DFT results

LAK on r2SCAN geometries gives an O atom (bonded to 2 In and 2 Zn; 3.11 Å from the defect) at interstitial H (charge -1; as a hydroxyl; nearest metals Zn at 2.4 Å, Zn at 2.4 Å, Zn at 2.6 Å, In at 2.9 Å and In at 3.0 Å) in amorphous 2:1:2 indium-gallium-zinc oxide (remark: such values missed their lab check; a learned potential made the glass; it may ionize in a larger cell; metals trap two of the electrons, and in HSE06 such forms are almost never as stable as charge +1; includes a lasting rearrangement of the glass; the sign means little, as η is near 1) a C_Q(¹⁷O) of 2.77 MHz. LAK on r2SCAN geometries predicts that an O atom (bonded to 3 In and 1 Zn at 1.94 to 2.27 Å) in am-InGaZnO4 (defect-free quenched configuration #3) (remark: such values missed their lab check; a learned potential made the glass; the sign means little, as η is near 1) has a C_Q(¹⁷O) of 1.67 MHz. r2SCAN predicts that an O atom (bonded to 1 Ga and 2 Zn; 3.33 Å from the defect) at interstitial H (charge +1; as a hydroxyl; nearest metals Ga at 2.5 Å, Zn at 2.6 Å, Ga at 2.8 Å, Ga at 3.4 Å and Zn at 3.5 Å) in amorphous GaZnO_x (Ga/Zn = 5/1) (remark: such values missed their lab check; a learned potential made the glass; includes a lasting rearrangement of the glass) has a C_Q(¹⁷O) of 4.74 MHz and a quadrupole asymmetry parameter η of 0.71. r2SCAN predicts that an O atom (bonded to 3 Zn; 3.12 Å from the defect) at an O vacancy (charge 0; the missing O was bonded to 1 In, 2 Ga and 1 Zn; nearest metals Ga at 1.6 Å, In at 1.6 Å, Zn at 1.9 Å, Ga at 3.2 Å and Ga at 3.2 Å) in amorphous 1:2:1 indium-gallium-zinc oxide (remark: such values missed their lab check; a learned potential made the glass; includes a lasting rearrangement of the glass) has a C_Q(¹⁷O) of 3.96 MHz and a quadrupole asymmetry parameter η of 0.17. HSE06 on r2SCAN geometries gives an O atom (bonded to 2 Ga and 1 Zn; to 1 In, 2 Ga and 1 Zn without the defect; 2.34 Å from the defect) at an O vacancy (charge 0; the missing O was bonded to 2 In and 2 Ga; nearest metals In at 2.1 Å, In at 2.1 Å, Ga at 2.1 Å, Ga at 2.4 Å and In at 3.5 Å) in amorphous 3:2:1 indium-gallium-zinc oxide (remark: such values missed their lab check; a learned potential made the glass) a C_Q(¹⁷O) of 3.96 MHz. HSE06 on r2SCAN geometries predicts that an O atom (bonded to 1 Ga and 2 Zn; 3.70 Å from the defect) at an O vacancy (charge +2; the missing O was bonded to 1 In and 2 Zn; nearest metals In at 2.1 Å, Zn at 2.3 Å, Zn at 3.0 Å, Ga at 3.3 Å and Zn at 3.4 Å) in amorphous 1:3:6 indium-gallium-zinc oxide (remark: such values missed their lab check; a learned potential made the glass) has a C_Q(¹⁷O) of 6.72 MHz. r2SCAN gives an O atom (bonded to 1 In and 3 Zn; 2.84 Å from the defect) at an O vacancy (charge +2; the missing O was bonded to 2 In and 2 Zn; nearest metals Zn at 2.4 Å, In at 2.4 Å, In at 2.4 Å, Zn at 2.9 Å and Zn at 3.4 Å) in amorphous 1:1:4 indium-gallium-zinc oxide (remark: such values missed their lab check; a learned potential made the glass; the sign means little, as η is near 1) a C_Q(¹⁷O) of 3.27 MHz and a quadrupole asymmetry parameter η of 0.91. r2SCAN predicts that an O atom (bonded to 2 In and 1 Zn; 3.66 Å from the defect) at an O vacancy (charge +2; the missing O was bonded to 2 In and 2 Zn; nearest metals In at 2.2 Å, Zn at 2.2 Å, Zn at 2.2 Å, In at 2.3 Å and Zn at 3.6 Å) in amorphous 5:1:6 indium-gallium-zinc oxide (remark: such values missed their lab check; a learned potential made the glass; includes a lasting rearrangement of the glass; the sign means little, as η is near 1) has a C_Q(¹⁷O) of 3.34 MHz and a quadrupole asymmetry parameter η of 0.91. HSE06 on r2SCAN geometries predicts that an O atom (bonded to 4 In at 2.15 to 2.55 Å) in amorphous 4:1:1 indium-gallium-zinc oxide (defect-free quenched configuration #3) (remark: such values missed their lab check; a learned potential made the glass; the sign means little, as η is near 1) has a C_Q(¹⁷O) of 1.76 MHz. LAK on r2SCAN geometries gives an O atom (bonded to 4 In; 2.65 Å from the defect) at interstitial H (charge -1; as a hydroxyl; nearest metals Zn at 2.0 Å, In at 2.4 Å, In at 2.7 Å, In at 2.7 Å and In at 3.0 Å) in amorphous InZnO_x (In/Zn = 1/1) (remark: such values missed their lab check; a learned potential made the glass; metals trap two of the electrons, and in HSE06 such forms are almost never as stable as charge +1) a C_Q(¹⁷O) of 2.18 MHz. LAK on r2SCAN geometries predicts that an O atom (bonded to 1 In, 1 Ga and 2 Zn; 2.70 Å from the defect) at interstitial H (charge -1; as H on metal; nearest metals Zn at 1.9 Å, In at 1.9 Å, Ga at 2.6 Å, In at 2.8 Å and Zn at 2.8 Å) in amorphous 1:3:2 indium-gallium-zinc oxide (remark: such values missed their lab check; a learned potential made the glass; usually not the lowest form at this charge; includes a lasting rearrangement of the glass) has a C_Q(¹⁷O) of 1.31 MHz. HSE06 on r2SCAN geometries gives an O atom (bonded to 2 In and 1 Zn; 3.55 Å from the defect) at interstitial H (charge +1; as a hydroxyl; nearest metals Zn at 2.5 Å, Zn at 2.6 Å, Ga at 2.7 Å, In at 2.7 Å and In at 2.9 Å) in amorphous 2:2:1 indium-gallium-zinc oxide (remark: such values missed their lab check; a learned potential made the glass) a C_Q(¹⁷O) of 5.15 MHz.